| formula | space group | case | method | remark | result | lab value |
|---|---|---|---|---|---|---|
| AlGa5P3As3 | Pmm2 | neutral gallium on the phosphorus site (site 1 of 3), 24 atoms per supercell | PBEsol | - | average outward displacement of the defect's nearest neighbors 0.074 angstrom; maximum change in position of a host atom 0.076 angstrom | - |
| SnGePCl | Pmn2_1 | atomically thin sheet, thickness 1 layer | r2SCAN+rVV10 | - | E_vac − E_VBM 5.76 eV | - |
| GaP | - | (110) surface, 11.7-Å-thick slab | r2SCAN | - | computed E_g (direct) 2.093 eV | bulk GaP (F-43m): smallest direct gap 2.77 eV (298 K, spectroscopic ellipsometry) |
| Mg2SSe | R3m | - | PET-OMAD-S (machine-learned potential) | - | average volume per atom 24.3 A^3/atom | - |
| ordered ZnTe0.5Se0.5 | P-4m2 | - | PBE | - | ZnSe–ZnTe mixing energy (F-43m endmembers as reference) 22.61 meV per atom | - |
| Cu2Sb-type AlMnGe | - | (001) surface, 11.7-Å-thick slab | LDA | doubtful: it includes the strain energy of another functional's geometry | surface energy per unit area 1.65 J/m^2 | - |
| SnPb4SeTe2S2 | Imm2 | - | PET-MAD-S 1.6 (machine-learned potential) | - | average volume per atom 30.3 A^3/atom | - |
| Ge3SSeTe | P3m1 | (11-20) surface, 9.9-Å-thick slab | PBE0@PBE | - | electron affinity 3.65 eV | - |